Formula; System; Theory; Remark; Result
Si0.5Ge0.5(100), with OH on each dimer's Si and H on its Ge, on alternate sides of the row; "band of the antisymmetric Hf-N stretch of N bonded to two C and Hf (mixed with the rock of CH3 bonded to N; symmetric N-C stretch of CH3 bonded to N; 2 modes per cell) at the reacting site after the step O-H* + Hf(NMe2)4 → O-Hf(NMe2)3* + HNMe2, 1.2 nm² cell"; r2SCAN+rVV10; "not checked against measurements; one random arrangement of the alloy; the product may have lower forms"; infrared intensity I_⊥ (per cell, field perpendicular to the surface plane) 5.6 km/mol
hydroxylated α-cristobalite SiO₂(101) (single silanols, 4.9 OH/nm²); "O atom (in C13H17O4Zr; bonded to 2 O) of the adsorbed product of the step O-Zr(MeCp)2(OMe)* + O3 → O-Zr(MeCp)(OMe)(MeCpO3)* (earlier: Zr(MeCp)2Me(OMe) binds at O-H and loses Me as CH4), coverage 0.61 per nm²"; r2SCAN ΔSCF on r2SCAN+rVV10 geometries; "its lab check passed, but had no case like this; the product may have lower forms"; O 1s initial-state shift vs. the substrate line 3.27 eV